crystal; space group; system; functional; remark; result
Ir₄BiAs₃S₄; R3; -; PBEsol; -; "mean electronic relative permittivity 17.20; long-wavelength refractive index (mean over directions) 4.148"
SrAu₄Sb; F4̄3m; Au_Sb⁰ center, 24-atom cell; r2SCAN+D4; -; density of states within about 0.4 eV of the Fermi level 0.269 states/eV per atom
BaSr3S4; P4/mmm; (110) surface, 12.2 Å film; HSE06; -; "mean distance to the nearest neighbour 2.995 Å; distance between the film's outermost nuclei 9.511 Å; shortest distance between two atoms 2.942 Å"
Pb₂CN₂Cl₂; C2/m; -; SG4; -; formation energy -0.44 eV/atom
MoAl; Fd-3m; -; LDA; doubtful: it includes the strain energy of another functional's geometry; formation energy -0.19 eV/atom
ordered Mn₂Ga₀.₅Al₂.₅(100) surface; C2/m; 11.8 Å film; MACE-MPA-0 (machine-learned potential); -; surface energy 1.71 J/m2
VO; P4/nmm; -; r2SCAN+D3(BJ); -; "density of states within about 0.2 eV of the Fermi level 0.655 states/eV per atom; mean Fermi velocity 3.852 10⁵ m/s"
ordered Ir₃Te₇.₅Se₀.₅; P1̄; far pair; r2SCAN; -; shortest distance between the two Se atoms 5.321 Å